crystal & functional & remark & energy of formation [eV] \\
\hline
threefold vacancy in HfO2 at Δμ(O) = −1.9 eV & VASP (HSE06 single points, Freysoldt) & Fermi level 2 eV below the conduction edge & 4.33 \\